Neutral Si on the Ge site (Si_Ge) in Ge1 O4 Si1 (space group Cmmm, no. 65) (24-atom host supercell, chemical potentials taken from the elemental phases) was studied in LDA (remark: doubtful: it includes the strain energy of another functional's geometry), where its formation energy equals -2.73 eV.
Within LDA, a neutral H interstitial defect (Hᵢ) in titanium (space group Fm3̄m, no. 225) (27-atom host supercell, chemical potentials taken from the elemental phases) (remark: doubtful: it includes the strain energy of another functional's geometry) is found to have a formation energy of -1.03 eV.
Within PBEsol, a neutral Zn vacancy in spinel ZnIn2O4 (space group Fd-3m) (28-atom cell, from the pure elements) is found to have a formation energy of 6.52 eV.
Within LDA, a neutral Tl-site vacancy (V_Tl) (next to 1 Al, 9 Mg and 2 Tl) in Al6 Mg17 Tl6 (space group C2, no. 5) (29-atom host supercell, chemical potentials taken from the elemental phases) is found to have a formation energy of 0.35 eV.
A neutral Sb-site vacancy (V_Sb) in In3 P2 Sb1 (space group P3m1, no. 156) (24-atom host supercell, chemical potentials taken from the elemental phases) was studied in PBE (remark: doubtful: it includes the strain energy of another functional's geometry), where its formation energy equals 1.02 eV.
Within PBEsol, a neutral Cl vacancy in K2O6BrCl (space group R3m) (70-atom cell, from the pure elements) is found to have a formation energy of 1.67 eV.
A neutral Ta-site vacancy (V_Ta) (site 2 of 2) in C5 Nb2 Ta3 (space group C2/m, no. 12) (30-atom host supercell, chemical potentials taken from the elemental phases) was studied in PBEsol, where its formation energy equals 4.42 eV.
A neutral P-site vacancy (V_P) in CuAu-ordered Ga₂PAs (space group P4̄m2, no. 115) (32-atom host supercell, chemical potentials taken from the elemental phases) was studied in PBE (remark: doubtful: it includes the strain energy of another functional's geometry), where its formation energy equals 2.95 eV.
A neutral Nb vacancy in TiNbGe4 (space group F222) (36-atom cell, from the pure elements) was studied in PBEsol, where its formation energy equals 2.70 eV.
Within SCAN, the neutral Ga self-interstitial (Gaᵢ) in CuAu-I ordered InGaAs₂ (32-atom host supercell, chemical potentials taken from the elemental phases) (remark: doubtful: it includes the strain energy of another functional's geometry) is found to have a formation energy of 2.59 eV.
A neutral Se-site vacancy (V_Se) in Cd1 Pb2 S2 Se1 (space group P3̄m1, no. 164) (24-atom host supercell, chemical potentials taken from the elemental phases) was studied in AM05 (remark: doubtful: it includes the strain energy of another functional's geometry), where its formation energy equals 2.02 eV.
Within PET-OMat-S (machine-learned potential), the neutral Si self-interstitial (Siᵢ) in Co3 Si4 V2 (space group P3̄m1, no. 164) (36-atom host supercell, chemical potentials taken from the elemental phases) is found to have a formation energy of -1.75 eV.
Within PBE+D3(BJ), a neutral As-on-Cd antisite in SrCdZnAs2 (space group P3m1) (45-atom cell, from the pure elements) (remark: doubtful: it includes the strain energy of another functional's geometry) is found to have a formation energy of 1.65 eV.
Within MACE-MPA-0 (machine-learned potential), a neutral Pb vacancy in BaPbO3 (space group Imma) (30-atom cell, from the pure elements) is found to have a formation energy of 7.01 eV.
Neutral Sb on the Sc site (Sb_Sc) in Ge2 Sb1 Sc1 Te5 (space group P3m1, no. 156) (36-atom host supercell, chemical potentials taken from the elemental phases) was studied in LDA, where its formation energy equals 2.93 eV.
Within SevenNet-l3i5 (machine-learned potential), a neutral Se-site vacancy (V_Se) (site 1 of 3) in Al4 S1 Se3 (space group P3m1, no. 156) (32-atom host supercell, chemical potentials taken from the elemental phases) (remark: doubtful: it includes the strain energy of another functional's geometry) is found to have a formation energy of 2.92 eV.
Within LDA, a neutral O vacancy in BNbO4 (space group I41/amd) (36-atom cell, from the pure elements) (remark: doubtful: it includes the strain energy of another functional's geometry) is found to have a formation energy of 5.91 eV.
Within PBE, a neutral Co vacancy in Co2Ni3Si10 (space group C2/m) (45-atom cell, from the pure elements) is found to have a formation energy of 2.85 eV.
Within MACE-MPA-0 (machine-learned potential), a neutral S vacancy in Zn4SeS3 (space group P-43m) (32-atom cell, from the pure elements) is found to have a formation energy of 3.93 eV.
A neutral Pt-site vacancy (V_Pt) (next to 12 Pt) in Os1 Pt4 (space group R3̄m, no. 166) (35-atom cell, Pt-rich growth conditions) was studied in rev-vdW-DF2 (remark: doubtful: it includes the strain energy of another functional's geometry), where its formation energy equals 1.12 eV.
A neutral P-site vacancy (V_P) (next to 2 P and 2 Ta) in P4 Ta1 (space group C2/c, no. 15) (30-atom cell, Ta-rich growth conditions) was studied in PBEsol, where its formation energy equals 2.63 eV.
A neutral Si-site vacancy (V_Si) (8-fold site) in C49 titanium disilicide (30-atom cell, Si-rich growth conditions) was studied in PBEsol, where its formation energy equals 1.56 eV.
Within SevenNet-0 (machine-learned potential), neutral W on the Mo site (W_Mo) (next to 3 S and 3 Te) in Mo1 S2 Te2 W1 (space group P3m1, no. 156) (36-atom host supercell, chemical potentials taken from the elemental phases) (remark: doubtful: it includes the strain energy of another functional's geometry) is found to have a formation energy of 0.27 eV.
The neutral N self-interstitial (Nᵢ) in N2 Ti1 Zr1 (space group P3m1, no. 156) (36-atom host supercell, chemical potentials taken from the elemental phases) was studied in PBE, where its formation energy equals 3.08 eV.